| Compound | Space group | Method | Result |
|---|---|---|---|
| K3VTe2Se2 | Fmm2 | r²SCAN+rVV10 shifted to the HSE06 gap | static refractive index n(0) 2.44; high-frequency relative permittivity 5.97; optical constant n at 589 nm 3.07; long-wavelength birefringence 0.093; optical anisotropy Δn (589 nm) 0.275; direct-transition absorption onset at α = 1 × 10⁴ cm⁻¹ 1.54 eV |
| monoclinic GeAs | C2/m | r²SCAN+rVV10 shifted to the HSE06 gap | static refractive index n(0) 3.63; high-frequency relative permittivity 13.2; optical constant n at 589 nm 4.28; long-wavelength birefringence 0.040; optical anisotropy Δn (589 nm) 0.614; direct-transition absorption onset at α = 1 × 10⁴ cm⁻¹ 1.31 eV |
| IrTe₂Br | R3m | r²SCAN+rVV10 shifted to the HSE06 gap | static refractive index n(0) 3.32; high-frequency relative permittivity 11.0; optical constant n at 589 nm 4.67; long-wavelength birefringence 0.298; optical anisotropy Δn (589 nm) 0.528; direct-transition absorption onset at α = 1 × 10⁴ cm⁻¹ 1.83 eV |
| C13H15NO3 | Cc | r²SCAN+rVV10 shifted to the HSE06 gap | static refractive index n(0) 1.69; high-frequency relative permittivity 2.86; optical constant n at 589 nm 1.72; long-wavelength birefringence 0.291; optical anisotropy Δn (589 nm) 0.321; Abbe no. 31 |